Simulation summary

Formula  Symmetry  Case  Functional  Remark  Result
Co2CuAl3  P4/mmm  (101) surface, 13.4 Å film  r2SCAN  doubtful: the cells may be in different spin or electronic states, so their differences needn't come from the stated change  density of states within about 0.2 eV of the Fermi energy 0.491 states/eV per atom
CaCo2BP  I4mm  (100) surface, 5.4 Å film  r2SCAN  -  work function 4.1 eV
La2Au3Zn4Ga  P-4m2  neutral Au-on-La antisite, 30-atom cell, from the pure elements  HSE06  doubtful: it includes the strain energy of another functional's geometry  formation energy E_f 3.1 eV
Pb7SnIr2  Cm, No. 8  -  PET-MAD-S 1.6 (machine-learned potential)  -  formation energy per atom 0.0 eV per atom